Computed values

r2SCAN gives TaMn4Ir in F-43m a real part ε1 of the complex permittivity for 633 nm light of 1.5 and an imaginary relative permittivity (2nk) at 633 nm of 38.

r2SCAN gives BaPd12Ge6 in R-3m a real part ε1 of the complex permittivity for 633 nm light of 0.74 and an imaginary relative permittivity (2nk) at 633 nm of 19.

r2SCAN predicts that La2YAl2 in P4/mbm has a real part ε1 of the complex permittivity for 633 nm light of -0.24 and an imaginary relative permittivity (2nk) at 633 nm of 12.

r2SCAN predicts that Pd8Sn2S in Immm has a real part ε1 of the complex permittivity for 633 nm light of -4.9 and an imaginary relative permittivity (2nk) at 633 nm of 23.

r2SCAN+rVV10 gives BaAu2AsSe4 in I222 a real part ε1 of the complex permittivity for 633 nm light of 8.0 and an imaginary relative permittivity (2nk) at 633 nm of 8.5.

r2SCAN gives Nb4V3Mo4 in C2/m a real part ε1 of the complex permittivity for 633 nm light of -3.5 and an imaginary relative permittivity (2nk) at 633 nm of 29.

r2SCAN predicts that Ca2Ag5Au4 in Fmmm has a real part ε1 of the complex permittivity for 633 nm light of -12 and an imaginary relative permittivity (2nk) at 633 nm of 12.

r2SCAN predicts that HfCoRuIn in F-43m has a real part ε1 of the complex permittivity for 633 nm light of 11 and an imaginary relative permittivity (2nk) at 633 nm of 21.

r2SCAN gives La2Ni3PdGa4 in P-4m2 a real part ε1 of the complex permittivity for 633 nm light of -6.4 and an imaginary relative permittivity (2nk) at 633 nm of 17.

r2SCAN gives Li2TaO3 in Immm a real part ε1 of the complex permittivity for 633 nm light of 0.01 and an imaginary relative permittivity (2nk) at 633 nm of 0.27.

r2SCAN predicts that BaIr4In6 in I-42m has a real part ε1 of the complex permittivity for 633 nm light of 3.4 and an imaginary relative permittivity (2nk) at 633 nm of 12.

r2SCAN predicts that Nb3V8Mo in P3m1 has a real part ε1 of the complex permittivity for 633 nm light of 2.3 and an imaginary relative permittivity (2nk) at 633 nm of 40.

r2SCAN gives Nb3S in I-42m a real part ε1 of the complex permittivity for 633 nm light of -0.94 and an imaginary relative permittivity (2nk) at 633 nm of 34.

r2SCAN predicts that cubic Laves phase CaRh2 has a real part ε1 of the complex permittivity for 633 nm light of -17 and an imaginary relative permittivity (2nk) at 633 nm of 18.

r2SCAN gives TiNiPdPt in I-4m2 a real part ε1 of the complex permittivity for 633 nm light of 20 and an imaginary relative permittivity (2nk) at 633 nm of 36.

r2SCAN predicts that Ti3CO2 in Fddd has a real part ε1 of the complex permittivity for 633 nm light of -12 and an imaginary relative permittivity (2nk) at 633 nm of 14.

r2SCAN gives SrLa2Rh9 in R-3m a real part ε1 of the complex permittivity for 633 nm light of -9.9 and an imaginary relative permittivity (2nk) at 633 nm of 28.

r2SCAN gives Zr5As3S in P63/mcm a real part ε1 of the complex permittivity for 633 nm light of -8.2 and an imaginary relative permittivity (2nk) at 633 nm of 23.

r2SCAN gives Ti6MoIr5 in Cmmm a real part ε1 of the complex permittivity for 633 nm light of 15 and an imaginary relative permittivity (2nk) at 633 nm of 33.

r2SCAN gives CsRbAlF6 in P3m1 a real part ε1 of the complex permittivity for 633 nm light of 1.8 and an imaginary relative permittivity (2nk) at 633 nm of 0.05.

r2SCAN predicts that UFe2Ni in P4/mmm has a real part ε1 of the complex permittivity for 633 nm light of 2.3 and an imaginary relative permittivity (2nk) at 633 nm of 31.

r2SCAN predicts that MgHf4S8 in C2/m has a real part ε1 of the complex permittivity for 633 nm light of 5.3 and an imaginary relative permittivity (2nk) at 633 nm of 0.29.

r2SCAN gives LaAuIn2 in I4/mmm a real part ε1 of the complex permittivity for 633 nm light of -14 and an imaginary relative permittivity (2nk) at 633 nm of 14.

r2SCAN gives HfAu6Al in C2/m a real part ε1 of the complex permittivity for 633 nm light of -9.3 and an imaginary relative permittivity (2nk) at 633 nm of 26.